Calculated properties

[transition-state theory on optB88-vdW//r2SCAN+rVV10] bare W(110) slab, reaction [C5H4N]* + Hf(NEtMe)4 → NEtMe* + [C5H4N]Hf(NEtMe)3* (Hf(NEtMe)4 = tetrakis(ethylmethylamido)hafnium) at a full inhibitor layer of pyridine (bound by pyridine → C5H4N* + ½ H2; 4.7 per nm²), 1.48 nm² supercell, gas pressure 10 Pa (remark: not checked against measurements; a structure isn't fully relaxed; from a constrained structure, not a true saddle; the final products' energy is unknown; with estimated vibrations): common logarithm of the net per-site reaction rate in s⁻¹ at 150 °C, competition from other reactions ignored = -76.8, common logarithm of the net per-site reaction rate in s⁻¹ at 250 °C, competition from other reactions ignored = -63.6, common logarithm of the net per-site reaction rate in s⁻¹ at 350 °C, competition from other reactions ignored = -54.5
[transition-state theory on ωB97M-V//r2SCAN+rVV10] methylated a-SiO₂ slab modeling SiOCH, bearing 2.8 Si-CH₃ groups and 1.4 OH groups per nm², reaction O-H* + Mo(NtBu)2(NMe2)2 → O-Mo(NtBu)(NHtBu)(NMe2)2* (Mo(NtBu)2(NMe2)2 = bis(tert-butylimido)bis(dimethylamido)molybdenum), 1.45 nm² supercell, gas pressure 10 Pa (remark: r2SCAN+rVV10 missed its lab check on sticking probabilities; one patch of a glass that a learned potential made; the product can fall back, so it assumes a further step that takes 1 s; the slab may have a lower form; with estimated vibrations): common logarithm of the net per-site reaction rate in s⁻¹ at 150 °C, competition from other reactions ignored = -1.4, common logarithm of the net per-site reaction rate in s⁻¹ at 250 °C, competition from other reactions ignored = -4.5, common logarithm of the net per-site reaction rate in s⁻¹ at 350 °C, competition from other reactions ignored = -6.5, common logarithm of the net per-site reaction rate in s⁻¹ at 450 °C, competition from other reactions ignored = -8.0
[transition-state theory on HSE06-D3(BJ)//r2SCAN+rVV10] amorphous Si3N4 with 4.3 NH2 and 4.3 NH per nm², reaction [C2H3O2]* + Ru(EtCp)(dmpd) → dmpd* + [C2H3O2]Ru(EtCp) (Ru(EtCp)(dmpd) = (2,4-dimethylpentadienyl)(ethylcyclopentadienyl)ruthenium) at a full inhibitor layer of acetic acid (bound by AcOH + NH2* → C2H3O2* + NH3; 4.3 per nm²), less one molecule per cell,, 1.16 nm² cell, gas at 10 Pa (remark: not checked against measurements; from a constrained structure, not a true saddle; its edge-sharing tetrahedra may be unusually reactive; one patch of a glass that a learned potential made; the final products' energy is unknown; the slab has a lower form; with estimated vibrations): common logarithm of the net per-site reaction rate in s⁻¹ at 150 °C, competition from other reactions ignored = -51.3, common logarithm of the net per-site reaction rate in s⁻¹ at 250 °C, competition from other reactions ignored = -41.7, common logarithm of the net per-site reaction rate in s⁻¹ at 350 °C, competition from other reactions ignored = -35.1
[transition-state theory on r2SCAN+rVV10] bare Ru(0001) slab, reaction RuCpEt(CO)2 → Ru(C5H5)Et(CO)* + CO* (RuCpEt(CO)2 = dicarbonyl(cyclopentadienyl)(ethyl)ruthenium) at a full inhibitor layer of bis(dimethylamino)dimethylsilane (bound by SiMe2(NMe2)2 → SiC6H17N2* + ½ H2; 1.9 per nm²), less one molecule per cell,, 1.57 nm² supercell, gas pressure 10 Pa (remark: not checked against measurements; an unconfirmed saddle; with estimated vibrations): common logarithm of the net per-site reaction rate in s⁻¹ at 150 °C, competition from other reactions ignored = 4.2, common logarithm of the net per-site reaction rate in s⁻¹ at 250 °C, competition from other reactions ignored = 4.2, common logarithm of the net per-site reaction rate in s⁻¹ at 350 °C, competition from other reactions ignored = 4.1
[transition-state theory on rev-vdW-DF2//r2SCAN+rVV10] bare Mo(110) slab, reaction butanal → C4H7O* + H* (by C-H scission), 1.12 nm² supercell, gas pressure 10 Pa (remark: this method missed its lab check on sticking probabilities; assumes that the H is carried off): common logarithm of the net per-site reaction rate in s⁻¹ at 150 °C, competition from other reactions ignored = 4.5, common logarithm of the net per-site reaction rate in s⁻¹ at 250 °C, competition from other reactions ignored = 4.4, common logarithm of the net per-site reaction rate in s⁻¹ at 350 °C, competition from other reactions ignored = 4.4, common logarithm of the net per-site reaction rate in s⁻¹ at 450 °C, competition from other reactions ignored = 4.4
[transition-state theory on r2SCAN+rVV10] pristine TiN(100), reaction Ru(tmm)(CO)3 → Ru(tmm)(CO)2* + CO* (Ru(tmm)(CO)3 = tricarbonyl(trimethylenemethane)ruthenium) at a full inhibitor layer of CF3COOH (bound by CF3COOH → C2O2F3* + ½ H2; 5.6 per nm²), 1.78 nm² supercell, gas pressure 10 Pa (remark: not checked against measurements; from a constrained structure, not a true saddle; its electronic state is in doubt; the final products' energy is unknown; with estimated vibrations): common logarithm of the net per-site reaction rate in s⁻¹ at 150 °C, competition from other reactions ignored = -66.5, common logarithm of the net per-site reaction rate in s⁻¹ at 250 °C, competition from other reactions ignored = -54.3, common logarithm of the net per-site reaction rate in s⁻¹ at 350 °C, competition from other reactions ignored = -45.9
[transition-state theory on rev-vdW-DF2//r2SCAN+rVV10] amorphous Al₂O₃ with 7.2 OH per 100 Å² of surface, reaction O-H* + MoO2Cl2 → O-MoO2Cl* + HCl at a full inhibitor layer of aniline (bound by aniline + OH* → C6H6N* + H2O; 4.5 per nm²), less one molecule per cell,, 1.11 nm² supercell, gas pressure 10 Pa (remark: not checked against measurements; a structure isn't fully relaxed; from a constrained structure, not a true saddle; one patch of a glass that a learned potential made; the slab has a lower form; with estimated vibrations): common logarithm of the net per-site reaction rate in s⁻¹ at 250 °C, competition from other reactions ignored = -2.5, common logarithm of the net per-site reaction rate in s⁻¹ at 400 °C, competition from other reactions ignored = -2.2, common logarithm of the net per-site reaction rate in s⁻¹ at 550 °C, competition from other reactions ignored = -2.0
[transition-state theory on HSE06-D3(BJ)//r2SCAN+rVV10] amorphous HfO2 with 6.7 OH per nm², reaction O-H* + HfCl4 → O-HfCl3* + HCl at a full inhibitor layer of butylamine (bound by BuNH2 + OH* → C4H10N* + H2O; 4.2 per nm²), less one molecule per cell,, 1.19 nm² cell, gas at 10 Pa (remark: not checked against measurements; an unconfirmed saddle; one patch of a glass that a learned potential made; the separated products may be too high; with estimated vibrations): common logarithm of the net per-site reaction rate in s⁻¹ at 150 °C, competition from other reactions ignored = -0.4, common logarithm of the net per-site reaction rate in s⁻¹ at 250 °C, competition from other reactions ignored = 2.2, common logarithm of the net per-site reaction rate in s⁻¹ at 350 °C, competition from other reactions ignored = 3.7
[transition-state theory on r2SCAN+rVV10] bare Cu(111), reaction HfCp2Me2 → Hf(C5H5)2Me* + Me* (HfCp2Me2 = bis(cyclopentadienyl)dimethylhafnium), 0.88 nm² cell, gas at 10 Pa (remark: this method missed its lab check on sticking probabilities; a lower path may exist; the product can fall back, so it assumes a further step that takes 1 s; with estimated vibrations): common logarithm of the net per-site reaction rate in s⁻¹ at 150 °C, competition from other reactions ignored = -3.2, common logarithm of the net per-site reaction rate in s⁻¹ at 250 °C, competition from other reactions ignored = -5.3, common logarithm of the net per-site reaction rate in s⁻¹ at 350 °C, competition from other reactions ignored = -6.8, common logarithm of the net per-site reaction rate in s⁻¹ at 450 °C, competition from other reactions ignored = -7.8
[transition-state theory on HSE06-D3(BJ)//r2SCAN+rVV10] amorphous TiO₂ with 4.1 OH per 100 Å² of surface, reaction O-H* + MoCl5 → O-MoCl4* + HCl at a full inhibitor layer of ethanol (bound by EtOH + OH* → C2H5O* + H2O; 4.1 per nm²), less one molecule per cell,, 1.46 nm² supercell, gas pressure 10 Pa (remark: not checked against measurements; from a constrained structure, not a true saddle; one patch of a glass that a learned potential made; other bonds change too; the products lie above the transition state; with estimated vibrations): common logarithm of the net per-site reaction rate in s⁻¹ at 250 °C, competition from other reactions ignored = 2.2, common logarithm of the net per-site reaction rate in s⁻¹ at 400 °C, competition from other reactions ignored = 1.6, common logarithm of the net per-site reaction rate in s⁻¹ at 550 °C, competition from other reactions ignored = 1.0
[transition-state theory on optB88-vdW//r2SCAN+rVV10] H/Si(100)-(2×1) at one H per dimer atom, reaction Ru(tmm)(CO)3 → Ru(tmm)(CO)2* + CO (Ru(tmm)(CO)3 = tricarbonyl(trimethylenemethane)ruthenium) at a full inhibitor layer of butylphosphonic acid (bound by BuPO3H2 + H* → PC4H10O3* + H2; 5.1 per nm²), 1.18 nm² supercell, gas pressure 10 Pa (remark: not checked against measurements; a surface atom is drawn up, over an unknown barrier; from a constrained structure, not a true saddle; its electronic state is in doubt; other bonds change too; the final products' energy is unknown; with estimated vibrations): common logarithm of the net per-site reaction rate in s⁻¹ at 150 °C, competition from other reactions ignored = -55.0, common logarithm of the net per-site reaction rate in s⁻¹ at 250 °C, competition from other reactions ignored = -44.4, common logarithm of the net per-site reaction rate in s⁻¹ at 350 °C, competition from other reactions ignored = -37.1